Simulation summary

| crystal | space group | functional | lifetime of electrons at 2 eV by G0W0 [fs] | inelastic mean free path of electrons at 2 eV by G0W0 [nm] | inelastic mean free path of electrons at 5 eV by G0W0 [nm] | lifetime of holes at 2 eV by G0W0 [fs] | inelastic mean free path of holes at 2 eV by G0W0 [nm] |
|---|---|---|---|---|---|---|---|
| WGe2 | P6222 | G₀W₀@r2SCAN | 10.6 | 3.2 | 1.4 | 12.4 | 6.9 |
| hexagonal tantalum aluminum carbide (Ta<sub>5</sub>Al<sub>3</sub>C) | P6<sub>3</sub>/mcm, no. 193 | G₀W₀@r2SCAN | 8.6 | 2.7 | 0.5 | 8.3 | 1.4 |
| tetragonal intermetallic Ti<sub>5</sub>Tc<sub>3</sub> | P4/mmm, no. 123 | G₀W₀@r2SCAN | 9.1 | 2.1 | 0.7 | 5.1 | 1.1 |
| Pt2CuBe | P4/mmm | G₀W₀@r2SCAN | 10.5 | 10.3 | 3.0 | 3.3 | 0.9 |
| rhombohedral intermetallic GaSn<sub>2</sub>Bi | R3m, no. 160 | G₀W₀@r2SCAN | 19.2 | 12.9 | 2.5 | 12.0 | 6.6 |
| hexagonal calcium gallium germanide (CaGaGe) | P6<sub>3</sub>/mmc, no. 194 | G₀W₀@r2SCAN | 10.3 | 5.5 | 0.9 | 9.5 | 4.42 |
| cubic intermetallic TaPd<sub>3</sub> | Pm-3m, no. 221 | G₀W₀@r2SCAN | 1.9 | 1.1 | 1.2 | 11.0 | 4.3 |
| hexagonal BaZrSe3 | P63/mmc | G₀W₀@r2SCAN | 10.1 | 1.9 | 2.1 | 4.9 | 1.7 |